Computed values

r²SCAN on r²SCAN+rVV10 geometries gives a C atom (in a molecule with no bond to the surface; bonded to O and Mo; one of 6 alike) of intact adsorbed Mo(CO)6 on amorphous HfO2 with 6.7 OH groups/nm² (coverage 0.84 per nm²) (remark: one small patch, and a learned potential made the glass) a Bader charge of C (ground state) of 0.91 e and a range of the initial-state C 1s shifts over the like atoms (highest less lowest) of 0.21 eV.
r²SCAN on r²SCAN+rVV10 geometries predicts that a C atom (in C2H6Al; bonded to 3 H and Al; C-Al 1.95 Å) of the adsorbed product of the step AlMe3 → AlMe2* + Me* on pristine rutile TiO2(110) (coverage 0.87 per nm²) (remark: the product may have lower forms) has a Bader charge of C (ground state) of -0.67 e, a Bader charge of C (with the core hole, counting its charge) of -1.35 e and an adsorbate's gain of Bader electrons with the core hole (which overstates the charge transfer) of 0.17.
r²SCAN on r²SCAN+rVV10 geometries predicts that a C atom (in C2H6N; bonded to 3 H and N; C-N 1.40 Å) of reacted SiH(NMe2)3 (split into C4H12N2Si (on Ga and O), H (on Ga) and C2H6N (on Ga)) on bare (010) face of beta-Ga2O3 (coverage 0.73 per nm²) (remark: the surface is metastable, as it has a lower form; other products may be lower) has a Bader charge of C (ground state) of 0.45 e, a Bader charge of C (with the core hole, counting its charge) of -0.66 e and an adsorbate's gain of Bader electrons with the core hole (which overstates the charge transfer) of 0.26.
r²SCAN on r²SCAN+rVV10 geometries predicts that a C atom (in C10H10LaO3; bonded to H, 2 C and La; C-C 1.41 to 1.42 Å, C-La 2.83 Å; one of 5 alike) of the adsorbed product of the step O-La(C5H5)2* + O3 → O-La(C5H5)(C5H5O3)* (earlier: LaCp3 binds at O-H and loses Cp as CpH) on α-cristobalite SiO2(101) surface with 4.9 single silanol groups per nm² (coverage 0.61 per nm²) (remark: the product may have lower forms) has a Bader charge of C (ground state) of -0.10 e, a Bader charge of C (with the core hole, counting its charge) of -1.27 e, an adsorbate's gain of Bader electrons with the core hole (which overstates the charge transfer) of 0.10 and a range of the initial-state C 1s shifts over the like atoms (highest less lowest) of 0.11 eV.
r²SCAN on r²SCAN+rVV10 geometries gives a C atom (bonded to H, O and 2 C) of intact adsorbed AlMe2(OiPr) on clean Ge(100)-p(2×2) with buckled dimers (coverage 0.78 per nm²) a Bader charge of C (ground state) of 0.45 e, a Bader charge of C (with the core hole, counting its charge) of -0.61 e and an adsorbate's gain of Bader electrons with the core hole (which overstates the charge transfer) of 0.20.
r²SCAN on r²SCAN+rVV10 geometries gives a C atom (bonded to H and 2 C, and to 3 Mo of the surface) of intact adsorbed Pt(MeCp)Me3 on bare Mo(110) (coverage 0.89 per nm²) (remark: partly dissociated, with a bond stretched by over 18%) a Bader charge of C (ground state) of -0.37 e.